Simulation summary

Task: estimate the vdW-DF3-opt1 result for V5Co [Cmmm, #65].
Answer: mean atomic volume 12.3 A^3/atom

Task: estimate the HSE03 result for Mo2IrSi3 [P4/mmm, #123].
Answer: DOS within ~0.2 eV of EF 0.530 states/eV per atom

Q: What does RS-DDH give for tetragonal scheelite BiVO4 [I41/a] (+2% uniaxial strain along [001])?
A: The calculated electronic band gap is 3.44 eV.

Task: estimate the r²SCAN result for CsRb3H4Se4 [P1, #1].
Answer: total (electronic + ionic) dielectric constant 5.9